{"formula": "half-Heusler ScRhTe", "case": "+0.75% biaxial strain in the (001) plane", "xc": "rev-vdW-DF2", "energy relative to the unstrained structure [meV atom⁻¹]": 1.232, "half-trace of the in-plane stress tensor (compression negative) [GPa]": 1.249}
{"formula": "Li₂SrSiS₄", "sg": "I-42m", "xc": "DFT (r2SCAN)", "mh* (harmonic average over directions) [m_e]": 0.810}
{"formula": "trigonal Se", "case": "+1.5% biaxial strain in the (0001) plane", "xc": "DFT (LDA)", "remark": "doubtful: it relaxed to a cell whose proportions differ from the given one's by over 8%", "energy relative to the unstrained structure [meV atom⁻¹]": 0.769, "half-trace of the in-plane stress tensor (compression negative) [GPa]": 0.607}
{"formula": "H3OI", "sg": "R3m", "xc": "SCAN+rVV10", "remark": "doubtful: it relaxed to a cell whose proportions differ from the given one's by over 8%", "volume [Å3/atom]": 15.7}
{"formula": "4H-ZnS", "case": "at 2.5 GPa", "experimental value": "ZnS (4H, P63mc) at ambient pressure: band gap 3.85 eV", "xc": "GW (G₀W₀@HSE06)", "computed band gap [eV]": 4.06}
{"formula": "Ca₄Po₃S", "sg": "Pm-3m", "xc": "PBEsol+SOC", "mh* (harmonic average over directions) [m_e]": 0.164}
{"formula": "WTiGeSi₃", "sg": "P4/mmm", "xc": "PET-OMAD-S (machine-learned potential)", "ΔHf [eV/atom]": -0.43}
{"formula": "NbSn₃S₈", "sg": "P-3m1", "case": "at 2 GPa", "xc": "rVV10", "DOS within ~0.4 eV of EF [states/eV per atom]": 0.325}
{"formula": "TaIrPtZn", "sg": "I-4m2", "xc": "hybrid DFT (HSE06)", "B0 [GPa]": 261}
{"formula": "CrB-type YGe", "sg": "Cmcm", "case": "+3.6% shear strain between [010] and [100]", "xc": "DFT (LDA)", "remark": "without LO-TO splitting", "highest-frequency Γ mode without LO–TO splitting [1/cm]": 216}
{"formula": "Fe₃MgSn₂", "sg": "P6/mmm", "xc": "DFT-PBEsol", "B0 [GPa]": 112}
{"formula": "Sr₂Hf₃S₈", "sg": "C2/m", "xc": "DFT (r2SCAN)", "static εr": 17.6}
{"formula": "CsRbSr₂Bi₂", "sg": "P4mm", "xc": "DFT-PBEsol", "lowest optical-branch frequency at the BZ center (negative for an imaginary mode) [1/cm]": 31.23}
{"formula": "MgMn₃SeSTe₂", "sg": "Pm", "case": "on the lattice of MgCd3SeSTe2", "xc": "PBEsol+DMFT", "max. long-lived d moment (PM state) [μ_B]": 4.847, "maximum equal-time d-shell moment [μ_B]": 4.863}
{"formula": "KN3", "sg": "R-3m", "experimental value": "KN3 (body-centred tetragonal, I4/mcm): density 2.04 g/cm³", "xc": "DFT-PBEsol", "a [angstrom]": 4.163, "cell length c [angstrom]": 16.13, "ρ [g/cc]": 1.669, "mean nearest-neighbour distance [angstrom]": 1.595, "average distance from K to its 6 nearest neighbors [angstrom]": 2.837}
{"formula": "BaRhAsO₆", "sg": "P312", "xc": "DFT-PBEsol", "ΔHf [eV/atom]": -1.54}